First-principles data

We ran DD-PBE0 on HSE06 geometries on a Tc dopant on a Ga site in indium gallium zinc oxide (P2/m, #10) (Ga and Zn ordered in rows, charge +1, spin 3/2, about Cs symmetry, nucleus: Tc with 5 O at 1.89 to 2.09 Å, part of the defect and with the most spin) (remark: transition-metal guests' couplings missed their lab check; the orbital term is left out, and may be large) and found that its isotropic hyperfine coupling constant a_iso of ⁹⁹Tc is -341 MHz and its ⁹⁹Tc dipolar hyperfine constant b (A∥ = a + 2b) is -14.9 MHz.